Mg5Si3 (#176) was studied in PBEsol, where its net moment equals 0.00 μB/atom.
Ga15InN16 (#217) was studied in r²SCAN, where its net moment equals 0.00 μB/atom.
Ga5InO3N4 (#194) was studied in HSE06, where its net moment equals 0.00 μB/atom.
Within r2SCAN+rVV10, Zn3GeTe5 (#1) is found to have a net moment of 0.00 μB/atom.
Within r2SCAN+rVV10, MgCd2P2 (P-3m1) is found to have a net moment of 0.00 μB/atom.
Within r²SCAN, Al15ZrHfPa3Lu20C32 (#8) is found to have a net moment of 0.00 μB/atom.
Al2MgSiN4 (#4) was studied in r2SCAN+rVV10, where its net moment equals 0.00 μB/atom.
AuFe8B8 (#71) was studied in r²SCAN, where its net moment equals 0.93 μB/atom.
NiAuIn3 (P3m1) was studied in r2SCAN+rVV10, where its net moment equals 0.00 μB/atom.
Within r²SCAN, Ga2Zr3LiN (#227) (remark: the magnetic order is undecided) is found to have a net moment of 0.06 μB/atom.
Within r2SCAN+rVV10, Al4Sb3As (#186) is found to have a net moment of 0.00 μB/atom.
InRuHf (#107) was studied in r²SCAN, where its net moment equals 0.00 μB/atom.